| formula | symmetry | system | method | remark | result |
|---|---|---|---|---|---|
| Sc2Sn | No. 139 | - | r²SCAN | without LO-TO splitting | maximum zone-center phonon frequency (no LO-TO splitting) 207 1/cm |
| AgAuCuSbTe4 | P222 | on the lattice of AgAuCuVTe4 | r²SCAN | - | mean nearest-neighbour distance 2.765 Å; mean distance d_avg of the 10 nearest atoms from the Sb site 3.056 Å |
| C2Hf2Ti | No. 166 | - | r²SCAN-L | - | formation enthalpy -0.85 eV atom⁻¹ |
| Ag2CdSe4 | No. 88 | - | HSE06 | - | mean atomic volume 23.2 A^3/atom |
| NiRh2Zn4 | No. 139 | - | HSE06 | - | mean atomic volume 14.4 A^3/atom |
| ordered CsLiSe0.5Te0.5 | No. 99 | - | vdW-DF | without LO-TO splitting | maximum zone-center phonon frequency (no LO-TO splitting) 335 1/cm |
| CaGeZn | No. 129 | - | MS2 | doubtful: it includes the strain energy of another functional's geometry | formation enthalpy -0.49 eV atom⁻¹ |
| Nb2S8SnTi | No. 2 | - | r²SCAN+D3(BJ) | without LO-TO splitting | maximum zone-center phonon frequency (no LO-TO splitting) 344 1/cm |